Calculated properties

Formula; Space group; System; Theory; Remark; Result
iridium (Ir); Fm-3m, cubic; (111) cleavage with Al replacing Ir atoms at the fracture plane, 3.91 Al per nm² or 1 per 4 primitive cells of the plane, neutral cell, cut between atomic planes 2.22 Å apart; r2SCAN; not checked against measurements; "change in the rigid work of separation per Al atom (from the pure crystal's) 0.00 eV; peak traction (in rigid separation) 41.4 GPa; relative change in the peak traction (from the pure crystal's) -2.4 %"
CoSi2; Fm-3m; cleavage through a sheet of Al on Co sites in the (111) plane, fluorite-type structure, 2.05 Al per nm² or 1 per 4 primitive cells of the plane, neutral cell, cut between atomic planes 1.53 Å apart, with Si outermost on both sides; RPBE on rescaled r2SCAN geometries; not checked against measurements; "change in the rigid work of separation per Al atom (from the pure crystal's) -0.59 eV; peak traction (in rigid separation, estimated at r2SCAN's peak opening) 24.7 GPa; relative change in the peak traction (from the pure crystal's, estimated at r2SCAN's peak opening) -2.0 %"